DFT results

Compound; Space group; Case; Functional; Remark; Result; lab value
tetragonal N2VZr; No. 123; -; DFT (PBE); not the ground state; "density of states within about 0.2 eV of the Fermi energy 0.728 states/eV per atom; avg. Fermi velocity vF 3.550 10⁵ m/s; near-EF spin polarization 49.34 %; shear modulus (VRH average) 140.2 GPa; modulus of elasticity (Hill average) 350.0 GPa; C11 418.4 GPa"; -
MoAl12; Im-3; -; DFT (PBE); -; density of states within about 0.4 eV of the Fermi energy 0.326 states/eV per atom; -
rhombohedral CdMnTe2; No. 160; [11-20] axis strained uniaxially by -0.75%; SevenNet-0+D3(BJ) (machine-learned potential); not the ground state; "strain energy per atom 0.060 meV atom⁻¹; uniaxial stress (tension positive) -0.111 GPa"; -
hexagonal BaMnO3; No. 186; ferromagnetic; PBEsol+U; -; largest single-site spin moment (m_max) 2.650 μB; BaMnO3 (hexagonal, P63/mmc): ordered moment = 3 μB (for Mn, 1.8 K)